{"compound": "amorphous InGaZnO4 of low density (4.75 g/cm³)", "system": "O atom (neighbours Ga at 1.96 Å (which has 4 O), Ga at 1.97 Å (4 O), Zn at 2.07 Å (3 O), Zn at 2.07 Å (4 O); 1.94 Å from the defect) at an O vacancy holding one H (charge +1; as H on metal; the missing O was bonded to 1 In, 1 Ga and 1 Zn; nearest metals Zn at 1.8 Å, Ga at 2.2 Å, In at 2.2 Å, Ga at 3.2 Å and Zn at 3.7 Å)", "method": "r2SCAN", "remark": "not checked against measurements; a learned potential made the glass; without the cell's charged background, about 0.2 eV higher per unit of positive charge; with the core hole its sign may differ", "ΔEB(O 1s, initial state) with respect to the pristine-film O average [eV]": 1.01, "defect-induced initial-state shift in the O 1s binding energy of the same atom [eV]": 0.94}